According to rev-vdW-DF2, H2* on Ir(211) at an acac precoverage of 2.2 nm⁻² (1.82 nm² cell, acac: acetylacetonate) (remark: it may split as it lands) has a Bader charge on the adsorbate (net) of 0.00 e, an adsorbate-induced work function change of 0.02 eV and a largest harmonic frequency of the adsorbed species of 4253 cm^-1. At the rev-vdW-DF2 level, atomic H on I-precovered Ru(0001) (4.9 I/nm²) (1.02 nm² surface supercell) shows a Bader charge on the adsorbate (net) of -0.23 e, an adsorbate-induced work function change of 0.01 eV and a largest harmonic frequency of the adsorbed species of 1220 cm^-1. At the rev-vdW-DF2 level, NO adsorbed on O-precovered Rh(111) with 9.9 O atoms per nm² (1.01 nm² surface supercell) (remark: the layer rearranges into a higher form than its reference, and a lower one may exist; the search may have missed a lower arrangement of the layer) shows a Bader charge on the adsorbate (net) of -0.33 e, an adsorbate-induced work function change of -0.02 eV and a largest harmonic frequency of the adsorbed species of 1594 cm^-1.